First-principles data

When Zr$_3$Fe (Cmcm) is calculated with GGA-PBEsol, the bulk elastic modulus is 109 GPa. We ran HSEsol on BeGeAs$_2$ (I-42d) and found that its calculated bandgap is 1.22 eV. We ran r²SCAN on NaBeAsO$_4$ (R3) and found that its volumetric mass density is 3.36 g/cm³ and its E$_{coh}$ per atom is 4.77 eV per atom. We ran PBEsol+DMFT at 600 K on ZrWN2 (Pnma) and found that its smaller of the magnetic-ion shares of the valence and conduction band edge states in DMFT, taken as 0 when no gap exists or a wide band sets it is 0.00 %.